According to PBEsol, tetragonal LaNiBN in P4/nmm has a formation enthalpy of -1.02 eV atom⁻¹.
According to PBE, orthorhombic indium gallium aluminum phosphide (InGaAlP3) in Imm2 has a formation enthalpy of -0.41 eV atom⁻¹.